rhombohedral SrPb2Bi2 (R-3m) by r2SCAN+rVV10 -> volume 36 Å³ per atom
cubic Sc3AlN (Pm-3m) by r2SCAN with the coupling to phonons -> Sommerfeld coefficient γ in r2SCAN 6.92 mJ/(mol K²)
RuRhSb2 (P21/m) by r2SCAN meta-GGA -> energy of formation -0.4 eV per atom
MoO2Br2 (Cc) by r2SCAN meta-GGA -> electronic permittivity 5.33
orthorhombic PtI2 (Pnma) by r2SCAN+rVV10 -> mean electron mass 0.84 electron masses
triclinic KBa2NbS4F2 (P-1) by r2SCAN meta-GGA -> electronic permittivity by r2SCAN 3.56
monoclinic Rb2Cd2O3 (P21/c), temperature: 300 by Boltzmann equation in r2SCAN -> mean lattice thermal conductivity at 300 K by the Boltzmann equation in r2SCAN 1.45 W/(m K), lattice thermal conductivity in its worst direction at 300 K by the Boltzmann equation in r2SCAN 1.28 W/(m K), ratio of the best direction's lattice thermal conductivity to the worst's at 300 K by the Boltzmann equation in r2SCAN 1.40, mean width of the phonons, as a share of their frequency, in r2SCAN at 300 K 5.1 %, share of the lattice thermal conductivity that is tunnelling between modes in r2SCAN at 300 K 19 %
cubic CaAcTl2 (Fm-3m) by r2SCAN meta-GGA -> volume 32 Å³ per atom
Mg3PdPt2 (P4/mmm) by r2SCAN meta-GGA -> energy of formation -0.8 eV per atom
monoclinic Zr2HCl2 (C2/m) by optB86b-vdW -> density 4.71 g/cm³, energy above competing phases 20 meV/atom, states at Fermi level 0.32 per eV per atom
warwickite-type MgGaO(BO3) by r2SCAN meta-GGA -> theoretical least direct gap 4.14 eV
cubic YRu (Pm-3m) by r2SCAN meta-GGA -> density 8.09 g/cm³, cohesive energy 5.50 eV/atom, states at Fermi level 0.602 per eV per atom
hexagonal LiCaTl (P-6m2) by r2SCAN meta-GGA -> volume 26 Å³ per atom
Ta2O5 (I41/amd) by DFT (PBEsol) -> energy of formation -2.9 eV per atom [measured: Ta2O5 (phase not stated): formation enthalpy -2100 kJ/mol (298 K)]
Rb2NaSbF6 (Fm-3m) by r2SCAN, under hydrostatic pressure -> bulk modulus under hydrostatic pressure 40 GPa
PbTeO3 (P41) by HSE06 with spin-orbit coupling -> band gap with spin-orbit coupling in HSE06 3.62 eV, spin splitting at the valence edge in HSE06 35 meV, Rashba coefficient of the valence edge in HSE06 0.21 eV Å, share of the valence edge's spins on one axis in HSE06 94 %, overall share of the valence edge's spins on one axis in HSE06 47 %, spin splitting at the conduction edge in HSE06 64 meV